First-principles data

With RPBE//r²SCAN+rVV10, we obtain for the reaction O-AlEt2* + H2O + H2O → O-AlEt(OH)* + C2H6 + H2O (co-reactant's ligand exchange; following O-H* + AlEt3 → O-AlEt2* + C2H6; the grafted Al is bonded to one O and one OH of the surface) on silanol-terminated SiO2(101) in the α-cristobalite structure, αOH = 4.9 OH/nm² (single silanols only) (1.63 nm² cell) (remark: not checked against measurements) an E_ads of both co-adsorbed molecules before reaction (negative if bound) of -0.94 eV, a reaction energy ΔE, separated reactants → separated products of -2.07 eV, a pre-desorption reaction energy, from separated reactants to adsorbed products of -2.48 eV and an energy required to desorb both gaseous products of 0.41 eV.

Calculations on the etch step (*Si)2(*SiH)Si(OH) + H2O(g) + H2O(g) → (*Si)(*SiH)Si(OH)2 + *SiH + H2O(g) (H2O breaking the Si-Si back bond, with a second H2O as the proton's relay) on (2×1)-reconstructed Si(100) carrying one H on every dimer atom (1.18 nm² cell) with r²SCAN+rVV10 (remark: not checked against measurements) yield a pre-reaction coadsorption energy of both molecules, negative when bound of -0.97 eV, an overall reaction energy, separated reactants to separated products of -0.38 eV, a ΔE_rxn (separated reactants → separated products, most favourable site found) of -0.43 eV, an energy of the adsorbed product state with respect to the separated reactants of -0.79 eV and an E_des(product) of 0.42 eV.

Calculations on the etch step (*N)2(*NH)Ti(NH2) + HF(g) + H2O(g) → (*N)2(*NH)TiF + H2O(g) + NH3(g) (HF replacing NH2, with H2O as the proton's relay; Ti in place of the reacting Si atom) on β-Si3N4(0001) (NH2: 6.0 nm⁻², NH: 6.0 nm⁻²) (1.50 nm² cell) with r²SCAN+rVV10 (remark: not checked against measurements) yield a ΔE_ads of the co-adsorbed reactant pair (negative if favorable) of -1.38 eV, an overall reaction energy (isolated reactants to isolated products) of -1.36 eV, an energy change on forming the adsorbed products from the separated reactants of -2.17 eV and an energy required to desorb both gaseous products of 0.81 eV.

With ωB97M-V//r²SCAN+rVV10, we obtain for the etch step (*Ge)(*GeH)(*Si)SiH + HF(g) + H2O(g) → (*Ge)(*GeH)(*Si)SiF + H2(g) + H2O(g) (HF replacing H, with H2O as the proton's relay) on Si0.5Ge0.5(100)-(2×1) slab with every dimer atom bonded to a single H (at a site where one Si atom starts bonded to H at 1.49, Si at 2.36, Ge at 2.40, Ge at 2.45 Å, 1.22 nm² cell) (remark: not checked against measurements; one random arrangement of the alloy) a pre-reaction coadsorption energy of both molecules, negative when bound of -0.73 eV, an overall reaction energy, separated reactants to separated products of -0.96 eV, an energy of the adsorbed product state with respect to the separated reactants of -1.38 eV and an E_des of both gaseous products of 0.42 eV.